Task: estimate the GGA-PBEsol result for Nb2CSi [Pmm2].
Answer: compression modulus 192 GPa

Q: What does PET-OMAD-S (machine-learned potential) give for AsCu₂ [Fm3̄m]?
A: The compression modulus is 114 GPa.

Task: estimate the HSE result for Mg2Sc6NO [Fm-3m].
Answer: compression modulus 94 GPa

Q: What does GGA-PBEsol give for Sr2CaSb2 [Cmc21]?
A: The compression modulus is 23 GPa.

Q: What does MACE-MPA-0 (machine-learned potential) give for CuK₄O₂RbSe [P4/mmm]?
A: The compression modulus is 22 GPa.

Q: What does HSE give for Ag₄GaInMg₂ [P4/mmm]?
A: The compression modulus is 75 GPa.

Task: estimate the SevenNet-l3i5 (machine-learned potential) result for K₄O₃Pd₂S₃ [Cm].
Answer: compression modulus 40 GPa

Q: What does GGA-PBEsol give for HfN₆Nb₃V₂ [P3m1]?
A: The compression modulus is 324 GPa.

Q: What does PET-OMAD-S (machine-learned potential) give for CsLiO₂Zn [P3m1]?
A: The compression modulus is 71 GPa.

Task: estimate the MACE-MPA-0 (machine-learned potential) result for Eu₄STe₃ [C2/m].
Answer: compression modulus 41 GPa

Q: What does GGA-PBEsol give for LiInS2 [R-3m]?
A: The compression modulus is 54 GPa.

Q: What does SevenNet-l3i5+D3(BJ) (machine-learned potential) give for AuClCsI₂Rb₃ [Pm]?
A: The compression modulus is 13 GPa.

Q: What does GGA-PBEsol give for Ag₂Se₄SiZn [Pmn2₁]?
A: The compression modulus is 59 GPa.

Task: estimate the r²SCAN result for Al₃LaPd₂ [P6/mmm].
Answer: compression modulus 113 GPa

Task: estimate the r²SCAN result for BaCuSb [P6̄m2].
Answer: compression modulus 49 GPa

Q: What does GGA-PBEsol give for CsRbTe [F4̄3m]?
A: The compression modulus is 12 GPa.